{"formula": "Ga4AsBi3", "sg": "R3m", "xc": "optPBE-vdW", "volume [Å³/atom]": 31.4}
{"formula": "Se1 Te1 Zn2", "sg": "P3m1, trigonal", "xc": "r2SCAN", "volume [Å³/atom]": 25.6}